Calculated properties

Q: What does r²SCAN, with a whole hole give for rhombohedral Ba6SnNb4O18 (R-3m) (element: O, hole: whole)?
A: The energy of the first inflection in the oxygen K-edge XANES in the full core-hole (FCH) approximation is 530.7 eV, the O K-edge first-peak energy with a full core hole is 531.4 eV, the absorption cross-section at the first O K-edge peak with a full core hole is 0.873 Mb and the O K-edge XANES main peak position with a full core hole is 535.2 eV.